Calculated properties

tetragonal ordered Sn₀.₁Si₀.₉ (space group I4̄, tetragonal), aluminum replacing tin, 1 in 4
functional: SCAN+rVV10
remark: doubtful
substitution energy: 0.36 eV

tetragonal Sc₂AgGa (space group P4/mmm, tetragonal), tin replacing gallium, 1 in 8
functional: GAM
remark: doubtful: it includes the strain energy of another functional's geometry
substitution energy: 0.30 eV

rhombohedral InAl₆P₄As₃ (space group R3m, rhombohedral), germanium replacing phosphorus (site 3 of 4), 1 in 12
functional: revTPSS
remark: doubtful: it includes the strain energy of another functional's geometry
substitution energy: 2.01 eV

tetragonal cadmium diarsenide (space group I4₁22, tetragonal), ruthenium replacing cadmium, 1 in 8
functional: HSE06
remark: doubtful: it includes the strain energy of another functional's geometry
substitution energy: 1.81 eV

rhombohedral Sc₄Rh₂PdZn (space group R3̄m, rhombohedral), zirconium replacing scandium (next to 1 Pd, 4 Rh and 3 Zn), 1 in 16
functional: HSE06
substitution energy: 0.42 eV

β-tin tetraborate, aluminum replacing boron (site 1 of 2), 1 in 16
functional: MS-B86bl
remark: doubtful: it includes the strain energy of another functional's geometry
substitution energy: -0.74 eV

tetragonal Mg₂ZrPt₉ (space group P4/mmm, tetragonal), zinc replacing platinum (site 1 of 4), 1 in 18
functional: PBEsol
substitution energy: 0.31 eV

SnGe3Te4 (space group Pm), Cu substituting for Ge (site 2 of 3), 1 in 12
functional: vdW-DF2
remark: doubtful: it includes the strain energy of another functional's geometry
substitution energy: 0.56 eV

SnSe (space group I4/mmm), Br substituting for Se, 1 in 18
functional: PBEsol
substitution energy: -0.21 eV

tetragonal AuTlS₂ (space group P4/mbm, tetragonal), silicon replacing thallium, 1 in 8
functional: optB88-vdW
remark: doubtful: it includes the strain energy of another functional's geometry
substitution energy: 2.68 eV

tetragonal RuPtNi₂Al₄ (space group P4/mmm, tetragonal), copper replacing platinum, 1 in 4
functional: PET-OMat-S (machine-learned potential)
substitution energy: 1.71 eV

tetragonal In₆AsSb₅ (space group P4mm, tetragonal), tin replacing indium (next to 2 In and 8 Sb), 1 in 12
functional: r2SCAN
remark: doubtful
substitution energy: 0.50 eV

Sr2CaPt6PdB2 (space group C2/m), Al substituting for Pt, 1 in 18
functional: r2SCAN
remark: doubtful
substitution energy: 0.78 eV

MgGa2SnAs4 (space group I-42m), Tl substituting for Ga, 1 in 8
functional: mBEEF
remark: doubtful: it includes the strain energy of another functional's geometry
substitution energy: 0.93 eV

trigonal Ba₃SrNb₂O₉ (space group P3̄m1, trigonal), scandium replacing barium (12-fold site), 1 in 9
functional: r²SCAN+D3(BJ)-ATM
remark: doubtful: the cell's symmetry or starting geometry may have kept it from a lower structure
substitution energy: 2.53 eV

monoclinic ordered Hf₀.₁₂₅Zr₀.₈₇₅N (space group C2/m, monoclinic), fluorine replacing nitrogen (site 4 of 4), 1 in 24
functional: r²SCAN+SOC
remark: doubtful: it includes the strain energy of another functional's geometry
substitution energy: 0.45 eV